Calculated properties

Within r²SCAN with HSE06 band edges, the Cd_{Ag} defect in hexagonal SrAgP (P63/mmc, no. 194) (at the allowed chemical potentials that minimize its formation energy) is found to have a formation energy at the VBM for charge state +1 of 0.44 eV and a formation energy at the VBM for charge state 0 of 1.20 eV. S vacancy in AgAlS2 (P3m1) (site 1c at 2/3 1/3 0.26) was studied in r²SCAN with HSE06 band edges (remark: further charges may be stable; The perfect crystal gains by a distortion that a defect or a carrier set off in another calculation, so it is probably unstable at 0 K, and these numbers are for the undistorted form), where its ZPL (h⁺ capture at q = 0) equals 1.57 eV, its structural relaxation energy after a defect of charge 0 captures a hole equals 0.54 eV, its average phonon energy ⟨ħω⟩ for hole trapping at a defect of charge 0 equals 25 meV, its S (Huang–Rhys, lower bound) for h⁺ capture at q = 0 equals 21.9, its classical hole capture barrier from the configuration coordinate diagram (initial charge 0) equals 0.49 eV and its photoluminescence peak energy for radiative recombination of a valence-band hole with the defect in charge state 0 equals 1.03 eV. The (V_{O} + Mg_{Ga}) complex in monoclinic Ga2O3 was studied in DFT-HSE06, where its complex binding energy (Mg_{Ga}⁻¹ + V_{O}⁺² ⇌ (Mg_{Ga}-V_{O})⁺¹, positive means attraction) equals 0.79 eV and its complex binding energy (Mg_{Ga}⁻¹ + V_{O}⁰ ⇌ (Mg_{Ga}-V_{O})⁻¹, positive means attraction) equals 0.27 eV. Within DFT-r2SCAN, the (10-2) face of monoclinic Sm2OS2 (P21/c, no. 14) (S-terminated, with Sm beneath) is found to have a perpendicular relaxation of the outermost sulfur atoms away from the slab's central plane of -0.13 Å. Within DFT-HSE06, the Al_{Si} defect in trigonal Mg2SiO4 (P-3m1, no. 164) (remark: further charges may be stable) is found to have a (0/−1) CTL above the VBM of 1.13 eV and a (0/−1) CTL below the CBM of 5.54 eV. The (110) face of tetragonal Ag2MgSnS4 (I-4, no. 82) (terminated by half a plane of AgMg, with S beneath, from the bulk band edges) was studied in DFT-r2SCAN, where its conduction band minimum below the vacuum level equals 5.2 eV. The (0001) face of rhombohedral ScInO3 (R-3, no. 148) (In-terminated, with 3 O beneath, from the bulk band edges) was studied in DFT-HSE06, where its conduction band minimum below the vacuum level equals 2.2 eV. Within DFT-r2SCAN, the (0001) face of rhombohedral K4Ru(NO2)6 (R-3, no. 148) (K-terminated, with 3 O beneath, from the bulk band edges) is found to have a VBM depth below vacuum of 4.4 eV. Within DFT-HSE06, the (H_{i} + Ti_{Al}) complex in sapphire (Al2O3) is found to have a (+2/+1) CTL above the VBM of 3.54 eV, a (+2/+1) CTL below the CBM of 4.56 eV, a (+1/0) CTL above the VBM of 4.18 eV, a (+1/0) CTL below the CBM of 3.93 eV, a (0/−1) CTL above the VBM of 5.56 eV and a (0/−1) CTL below the CBM of 2.54 eV. The H_{i} defect in monoclinic TbHo3S6 (P21/m, no. 11) (at the allowed chemical potentials that minimize its formation energy) was studied in r²SCAN with HSE06 band edges, where its formation energy at the VBM for charge state +1 equals 0.20 eV and its formation energy at the VBM for charge state -1 equals 3.27 eV. Within r²SCAN+rVV10, ScI2 (P63mc) is found to have a layer thickness between outermost atomic planes of 3.62 Å, a relaxation strain of the exfoliated layer of 0.0 %, a bulk interlayer spacing of 7.09 Å and a nearest atom-pair distance across the interlayer gap of 4.19 Å. Within DD-RSH-CAM, the Li_{i} defect in monoclinic CsOH·3H2O (P21/c, no. 14) (remark: further charges may be stable) is found to have a (+1/0) CTL above the VBM of 8.49 eV and a (+1/0) CTL below the CBM of 1.04 eV. The (1-11) face of triclinic CuScW2O8 (P-1, no. 2) (O-terminated, with O and O beneath, from the bulk band edges) was studied in DFT-HSE06, where its VBM depth below vacuum equals 6.6 eV. The Cl_{i} defect in monoclinic Tm4O4(BO3)Cl (P21/c, no. 14) was studied in DFT-HSE06 (remark: 4f levels left out), where its (+1/0) CTL above the VBM equals 1.72 eV and its (+1/0) CTL below the CBM equals 4.82 eV. Within DFT-HSE06, the V_{Nb} defect in stibiocolumbite (NbSbO4) (remark: further charges may be stable) is found to have a (+3/−1) CTL above the VBM of 1.11 eV, a (+3/−1) CTL below the CBM of 2.62 eV, a (−1/−3) CTL above the VBM of 1.26 eV, a (−1/−3) CTL below the CBM of 2.47 eV, a (−3/−5) CTL above the VBM of 1.62 eV and a (−3/−5) CTL below the CBM of 2.11 eV. The V_{O} defect in hexagonal AgCuAl2O4 (P-6m2, no. 187) (2g (0, 0, 0.18), in the defect's most favourable growth limit) was studied in r²SCAN with HSE06 band edges (remark: further charges may be stable), where its formation energy for E_F in the middle of the band gap equals 3.87 eV. Within r²SCAN+rVV10, the (11-3) face of monoclinic ordered Cd0.5Zn0.5Te (Cm, no. 8) (CdZnTe2-terminated, with CdZnTe2 beneath, from the bulk band edges) is found to have a VBM depth below vacuum of 5.4 eV. Within DFT-r2SCAN, the (100) face of tetragonal ZnNi(CN)4 (P42/mcm, no. 132) (terminated by half a plane of Zn, with 2 N beneath) is found to have a perpendicular relaxation of the outermost zinc atoms away from the slab's central plane of -0.28 Å. C on As's site in ZrCuSiAs-type LaZnAsO (P4/nmm) (in the growth that favours it most) was studied in r²SCAN with HSE06 band edges (remark: further charges may be stable), where its formation energy for E_F in the middle of the band gap equals 2.50 eV. The H_{i} defect in monoclinic La2O2(O2) (C2/m, no. 12) (at the chemical potentials of the host's decomposition phases) was studied in r²SCAN with HSE06 band edges, where its formation energy for E_F in the middle of the band gap equals 0.28 eV. Within DFT-r2SCAN, a randomly substituted solid solution of TixFe1−xB (x = 0.75) (Pnma, no. 62) is found to have an average magnitude of the local Ti spin moment (atomic spheres) of 0.07 μB and an average magnitude of the local Fe spin moment (atomic spheres) of 2.24 μB. The (110) face of orthorhombic LaMn2O5 (Pbam, no. 55) (terminated by 2 O, with Mn, La, 4 O, La, Mn, 2 O, Mn, 2 O, La and 4 O beneath, from the bulk band edges) was studied in r²SCAN+U, where its conduction band minimum below the vacuum level equals 3.8 eV. beta-Mn2V2O7 (C2/m) was studied in r²SCAN+U, where its nearest-neighbour V–O distance equals 1.71 Å and its nearest-neighbour Mn–O distance equals 2.10 Å. Within DFT-r2SCAN, the (010) face of monoclinic LiGaCl4 (P21/c, no. 14) (terminated by 2 Cl (out of GaCl3), with GaCl (out of GaCl3), Cl, Li, Li, Cl, GaCl3, GaCl3 and Cl beneath) is found to have a direction-averaged surface stress (tensile positive) of 0.0 N/m. A randomly substituted solid solution of AlxGa1−xN (x = 0.5) (P63mc, no. 186) was studied in DFT-r2SCAN, where its average nearest-neighbor distance d(Al–N) equals 1.89 Å and its average nearest-neighbor distance d(Ga–N) equals 1.95 Å. The V_{O} defect in monoclinic double perovskite Sr2CaMoO6 (4e site (0.36, 0.23, 0.05)) was studied in r²SCAN with HSE06 band edges (remark: further charges may be stable), where its ZPL (h⁺ capture at q = +1) equals 2.65 eV, its structural relaxation energy after a defect of charge +1 captures a hole equals 0.83 eV, its average phonon energy ⟨ħω⟩ for hole trapping at a defect of charge +1 equals 78 meV, its S (Huang–Rhys, lower bound) for h⁺ capture at q = +1 equals 10.7, its classical hole capture barrier from the configuration coordinate diagram (initial charge +1) equals 1.00 eV and its photoluminescence peak energy for radiative recombination of a valence-band hole with the defect in charge state +1 equals 1.82 eV. Within DFT-r2SCAN, the (11-20) face of hexagonal Zr6FeZn2 (P-62m, no. 189) (Zr-terminated, with 2 Zr beneath) is found to have a work function of 3.6 eV. The F_{O} defect in monoclinic Hg(NO3)(OH) (P21/c, no. 14) (4e site (0.11, 0.63, 0.9)) was studied in r²SCAN+rVV10 with HSE06 band edges, where its (+1/−1) CTL above the VBM equals 2.40 eV and its (+1/−1) CTL below the CBM equals 1.39 eV. A randomly substituted solid solution of PtxHf1−xSe2 (x = 0.762) (P-3m1, no. 164) was studied in DFT-HSE06, where its calculated band gap equals 0.9 eV. The (131) surface of GeSi15 (P-1) (ending in GeSi15 over GeSi15, from the bulk band edges) was studied in DFT-HSE06, where its conduction band minimum below the vacuum level equals 4.1 eV. Within RPA+ on r²SCAN's orbitals, Na migration by the interstitial mechanism in GaP (zinc-blende, charge +1) is found to have an activation energy for 3D migration of 1.13 eV. The (001) face of filled Re3B-type V3PN (V-terminated, with N beneath and, on the other side, VP-terminated, with V beneath) was studied in DFT-r2SCAN, where its average surface energy of the two slab faces equals 2.32 J/m² and its average tensile surface stress (τ_11 + τ_22)/2 equals 4.2 N/m.